Simulation summary

Crystal	Space group	Method	Volume [Å³ per atom]
Sr2Au3Ga	Pmm2	PET-MAD-S 1.6 (machine-learned potential)	25.4
PNbO4	Cmcm	PBEsol	16.0